First-principles data

Q: What does LDA+SOC give for Pb2SSe [Fmmm, #69] (remark: doubtful: it includes the strain energy of another functional's geometry)?
A: The formation energy per atom is -0.50 eV atom⁻¹.

Task: estimate the GGA-PBEsol result for indium on the zinc site (In_{Zn}) (9-fold site) in Pt2Zn3Sn2 intermetallic [P63/mmc, #194] (1 in 18).
Answer: substitution energy 0.46 eV

Q: What does r²SCAN give for RuPt intermetallic [R-3m, #166]?
A: The unit cell dimension a is 2.733 Å and the lattice parameter c is 13.37 Å.

Q: What does HSEsol give for LaYNi4Ga2 intermetallic [P-6m2, #187]?
A: The average DOS within approximately ±0.4 eV of the Fermi level is 0.479 states/eV per atom.

Q: What does GGA-PBEsol give for a (11-20) film of strontium bismuth oxide (SrBiO3) (about 12 Å thick (on the ordered crystal's own axes))?
A: The CBM depth below vacuum is 4.13 eV.

Q: What does r²SCAN give for a neutral Pd-on-Ta antisite in TaPdZn2 [P4/mmm] (32-atom cell)?
A: The mean outward displacement of first-shell atoms from the defect site is -0.022 Å and the maximum atomic displacement in the host lattice is 0.053 Å.

Task: estimate the GGA-PBEsol result for Ba6Au3SbAs2 [Immm, #71].
Answer: formation energy per atom -0.94 eV atom⁻¹

Q: What does OFR2 give for hafnium on the zirconium site (Hf_{Zr}) (site 2 of 3) in zirconium nitride (Zr5N2) [P-1, #2] (1 in 20) (remark: doubtful: it includes the strain energy of another functional's geometry)?
A: The substitution energy is -0.03 eV.

Task: estimate the HSE result for iron on the chromium site (Fe_{Cr}) in CrAu6In intermetallic [P4/mmm, #123] (1 in 4) (remark: not the ground state; doubtful: the run may have ended in a false, metastable or unconverged electronic or spin state).
Answer: average DOS within approximately ±0.4 eV of the Fermi level 0.301 states/eV per atom and electron spin polarization in an energy window around EF 0.69 %

Q: What does WC give for nickel on the iron site (Ni_{Fe}) (site 4 of 4) in Fe13Co2Pt intermetallic [P4/mmm, #123] (7.69% Ni)?
A: The average DOS within approximately ±0.4 eV of the Fermi level is 0.730 states/eV per atom, the electron spin polarization in an energy window around EF is -44.66 %, the net spin magnetization integrated over the cell is 36.92 Bohr magnetons and the largest local magnetic moment (spin contribution) is 2.732 Bohr magnetons.

Task: estimate the GGA-PBEsol result for a neutral P vacancy (site 1 of 2) in Na2CaP2O7 [P-1] (48-atom cell).
Answer: mean outward displacement of first-shell atoms from the defect site -0.218 Å and maximum atomic displacement in the host lattice 0.480 Å

Task: estimate the r²SCAN result for nickel on the copper site (Ni_{Cu}) (site 3 of 5) in Ru2Co5Cu5 intermetallic [P3m1, #156] (6.67% Ni).
Answer: average DOS within approximately ±0.4 eV of the Fermi level 0.710 states/eV per atom, electron spin polarization in an energy window around EF -20.46 %, net spin magnetization integrated over the cell 27.5 Bohr magnetons and largest local magnetic moment (spin contribution) 1.931 Bohr magnetons

Task: estimate the r²SCAN+SOC result for tantalum vanadium nitride (TaVN) [P3m1, #156] (remark: doubtful: it includes the strain energy of another functional's geometry).
Answer: formation energy per atom -0.94 eV atom⁻¹

Task: estimate the HSE result for a neutral arsenic-site vacancy (V_{As}) in titanium arsenide (Ti5As3) [P63/mcm, #193] (32-atom cell, Ti-rich) (remark: doubtful: it includes the strain energy of another functional's geometry).
Answer: defect formation energy 1.10 eV

Task: estimate the GGA-PBEsol result for Li3Ta2NbCo3Al3 [Imm2, #44].
Answer: formation energy per atom -0.35 eV atom⁻¹

Q: What does PBEsol+DMFT give for a neutral zinc-site vacancy (V_{Zn}) in MoZn3 intermetallic [Pm-3m, #221] (32-atom cell)?
A: The largest paramagnetic-state d-shell local moment at long times is 0.130 Bohr magnetons and the maximum instantaneous local moment of a d shell is 1.694 Bohr magnetons.

Q: What does rVV10 give for GeBrAt [P3m1]?
A: The calculated largest spacing between adjacent energy levels near the Fermi level is 1.658 eV and the calculated energy gap between occupied and unoccupied states is 1.658 eV.

Q: What does r²SCAN give for titanium on the niobium site (Ti_{Nb}) in TaNbRu4Rh2 intermetallic [P4/mmm, #123] (1 in 4)?
A: The unit cell dimension a is 5.446 Å, the lattice parameter c is 3.889 Å, the mean dopant-site bond length (CN = 12) is 2.722 Å and the relative variation of the volume per atom is -0.414 %.

Task: estimate the GGA-PBEsol result for ScSi2TaO8 [I-4m2, #119].
Answer: one-third of the trace of the high-frequency dielectric tensor 4.393, static refractive index n(0) averaged over directions 2.096 and double refraction (ne − no) 0.062

Q: What does HSE give for tungsten on the yttrium site (W_{Y}) in beta-YDS [C2/m, #12] (1 in 6) (remark: doubtful)?
A: The largest local magnetic moment (spin contribution) is 1.766 Bohr magnetons.

Task: estimate the r²SCAN+D3(BJ)-ATM result for the (100) surface of CsZnInP2 [C2/m] (13.3 Å film).
Answer: surface formation energy 0.55 J m-2

Task: estimate the HSE result for the (100) surface of Mg5LaY2 intermetallic [I4/mmm, #139] (13.2 Å film).
Answer: calculated Eg 0.00 eV

Task: estimate the GGA-PBEsol result for PbSn5Se5S [Cm, #8] (remark: doubtful: the cell and its end members may not have kept one structure).
Answer: energy of mixing ΔE_mix (reference states: PbSn5Se6 and PbSn5S6, both in space group C2/m) 2.550 meV per atom

Q: What does GGA-PBEsol give for a neutral sulfur-site vacancy (V_{S}) (4-fold site) in scandium hafnium sulfide (Sc2HfS4) [Cmmm, #65] (28-atom cell, from the pure elements)?
A: The defect formation energy is 4.09 eV.

Task: estimate the r²SCAN result for Sr3Ga2As4 [C2/m].
Answer: unit cell dimension a 14.26 Å, lattice parameter b 4.247 Å and lattice parameter c 10.25 Å

Q: What does GGA-PBEsol give for the (10-10) surface of hafnium tin sulfide (HfSnS2) [R-3m, #166] (10.0 Å film)?
A: The surface formation energy is 0.99 J m-2.

Q: What does GGA-PBEsol give for cesium iridium fluoride (Cs3IrF6) [C2/m, #12]?
A: The wavenumber of the lowest-lying optical phonon at the Brillouin zone centre (negative if imaginary) is 45.22 cm^-1.

Q: What does HSE give for the (001) surface of CdHfF6 [Fm-3m] (4.2 Å film)?
A: The surface formation energy is 0.34 J m-2.

Q: What does rVV10 give for a sheet of BiTe2 [C2/m] (2 layers) (remark: doubtful)?
A: The CBM depth below vacuum is 4.19 eV.

Task: estimate the r²SCAN result for calcium on the tin site (Ca_{Sn}) in L12 Ni3Sn [Pm-3m, #221] (1 in 8).
Answer: substitution energy 1.57 eV

Task: estimate the LDA result for the (100) surface of YNi2Al2 intermetallic [I4/mmm, #139] (8.1 Å film) (remark: doubtful: it includes the strain energy of another functional's geometry).
Answer: surface formation energy 1.75 J m-2

Q: What does r²SCAN+rVV10 give for iron on the copper site (Fe_{Cu}) in silver copper bismuth fluoride (AgCu2BiF8) [I422, #97] (1 in 4)?
A: The net spin magnetization integrated over the cell is 7 Bohr magnetons and the largest local magnetic moment (spin contribution) is 3.686 Bohr magnetons.